DFT results

At the PBEsol level, a (100)-oriented surface of barium palladium oxide BaPdO3 (space group C2/m, monoclinic) (d_slab = 9.7 Å) shows an electron affinity (EA) of 2.36 eV.

At the sX-LDA level, a (100)-oriented surface of beryllium copper bromide BeCu2Br4 (space group I-42m, tetragonal) (d_slab = 11.2 Å) shows an ionisation energy of 7.71 eV.

At the r2SCAN level, a neutral Ni vacancy (next to 3 As and 2 O) in NiAsO2 (space group P1) (32-atom cell) (remark: not the ground state) shows a mean outward NN displacement Δr around the defect of 0.006 Å and a maximum host-atom displacement Δr_max of 0.209 Å.

According to PBEsol, Nb6WCN6 (space group P3m1, trigonal) has a B_0 of 345 GPa.

According to SevenNet-0 (machine-learned potential), Mg2ZnO3 (space group Ama2) has a volume of 15.0 Å^3/atom.

At the PBEsol+DMFT level, NiCr2O4 (space group I41/amd) shows a maximum dynamically screened moment of a d shell in the paramagnetic state of 2.893 μ_B and a max. d-shell μ_inst of 3.045 μ_B.

According to HISS, a (10-10)-oriented surface of HfNiAuAl intermetallic (space group P-3m1, trigonal) (d_slab = 3.7 Å) has a calculated bandgap energy of 0.00 eV.

According to r2SCAN, V_C[0] (site 2 of 2) in Ti5C4O (space group R-3m, rhombohedral) (40-atom supercell, referenced to the pure elements) has an E_form of 1.00 eV.

According to PBEsol, a (11-20)-oriented surface of SnGeSeTe (space group R3m, rhombohedral) (d_slab = 6.3 Å) has an electron affinity (EA) of 4.22 eV.

At the MACE-MPA-0 (machine-learned potential) level, Pb_In (site 4 of 6) in indium aluminum antimonide In6AlSb7 (space group Cm, monoclinic) (1 in every 18 substituted) shows an energy of substitution of 0.69 eV.

At the PBEsol level, Cl_S in braggite PdPt3S4 (1 in every 16 substituted) shows an energy of substitution of 1.36 eV.

At the LDA level, a (10-10)-oriented surface of Mg4AuZn3 intermetallic (space group R-3m, rhombohedral) (d_slab = 4.0 Å) shows a work function Φ of 3.75 eV.

At the r2SCAN level, Sr2PdGa3 intermetallic (space group P-6m2, hexagonal) shows a volume of 25.3 Å^3/atom.

At the r2SCAN level, a (010)-oriented surface of CuAlSeTe (space group Cc, monoclinic) (d_slab = 12.2 Å) shows a calculated bandgap energy of 1.21 eV.

At the r2SCAN+SOC level, a (11-20)-oriented surface of strontium gold arsenide SrAuAs (space group P-6m2, hexagonal) (d_slab = 4.4 Å) shows an electron affinity (EA) of 2.93 eV.

At the PBEsol level, a neutral Cl vacancy in K3ScCl6 (space group R-3) (30-atom cell) shows a calculated largest eigenvalue gap in the neighborhood of the Fermi level of 4.340 eV and a calculated electronic gap between occupied and empty levels of 0.000 eV.

At the LDA level, a two-dimensional crystal of WMoSTe3 (space group P2_1/m, monoclinic) (1-layer-thick film) (remark: doubtful) shows an electron affinity (EA) of 4.34 eV.

According to r2SCAN, Cl_Te[0] in a sheet of RhTeCl (36-atom host supercell) has a thickness d from the bottommost to the topmost atom of 2.774 Å, a mean outward NN displacement Δr around the defect of 0.001 Å and a maximum host-atom displacement Δr_max of 0.218 Å.

At the PBEsol level, a (100)-oriented surface of Tl2CdGeS4 (space group I-42m, tetragonal) (d_slab = 3.8 Å) shows an E_surf of 0.25 J/m^2.

At the r2SCAN level, Cd_Zn in copper zinc rhodium oxide CuZnRhO4 (space group Imma, orthorhombic) (1 in every 4 substituted) shows an energy of substitution of 0.92 eV.

At the AM05 level, a (10-10)-oriented surface of yttrium palladium silicide YPd2Si (space group P6_3/mmc, hexagonal) (d_slab = 7.3 Å) (remark: doubtful: it includes the strain energy of another functional's geometry) shows an E_surf of 1.89 J/m^2.

At the r2SCAN level, O_N (site 2 of 2) in In2NP (space group Pmm2, orthorhombic) (1 in every 6 substituted) shows a lattice parameter a of 3.877 Å, a b lattice parameter of 11.74 Å, a unit-cell parameter c of 5.359 Å, an average of the 4 shortest interatomic distances from the doping site of 2.311 Å and a ΔV_atom/V_atom of 1.206 %.

According to HSE06, the (110) surface of PdAsO4 (space group I41md) (6.9 Å film) has a work function Φ of 7.81 eV.

At the WC level, Y3Sc3P2As3Sb (space group Cm, monoclinic) (remark: doubtful: it includes the strain energy of another functional's geometry) shows a mixing enthalpy with respect to C2/m Sc6P2As3Sb and C2/m Y6P2As3Sb of 24.67 meV/atom.

According to TPSSh, Hg_Ag in silver manganese bromide AgMnBr3 (space group C2/m, monoclinic) (with 25% mercury) has a calculated largest eigenvalue gap in the neighborhood of the Fermi level of 1.038 eV, a cell spin magnetic moment of 19 μ_B and a largest on-site spin moment of 4.519 μ_B.

According to PBEsol, the osmium aluminum indium oxide Os2AlInO8 (space group P-1, triclinic) has a magnetic moment of 0.10 Bohr magnetons per atom.

At the PET-OMAD-S (machine-learned potential) level, Ba3As2Bi (space group P-62m, hexagonal) shows a G_VRH of 14.18 GPa, a Hill Young's modulus E_H of 36.80 GPa, an elastic stiffness c11 of 49.10 GPa, an elastic stiffness c12 of 25.69 GPa, an elastic stiffness c13 of 18.58 GPa and an elastic stiffness c33 of 49.79 GPa.

At the r2SCAN level, AgCu6 (space group I4/mmm) shows a lattice parameter a of 2.655 Å and a unit-cell parameter c of 24.47 Å.

According to r2SCAN, Sc2SbBi (space group P6_3/mmc, hexagonal) (remark: doubtful) has a density of electronic states g(E) within roughly 0.4 eV on either side of the Fermi level of 0.206 states/eV per atom.

At the PBEsol level, a (100)-oriented surface of Cu2Ge3O8 (space group C2/m, monoclinic) (d_slab = 4.8 Å) (remark: not the ground state) shows a magnetic moment of 0.15 Bohr magnetons per atom.

According to HSE06, S_O (next to 1 Ga and 2 Ta) in gallium tantalum oxide GaTaO4 (space group Cmmm, orthorhombic) (1 in every 16 substituted) has an energy of substitution of 4.12 eV.

According to PBEsol, the hafnium titanium sulfide HfTi3S8 (space group R-3m, rhombohedral) has a B_0 of 51 GPa.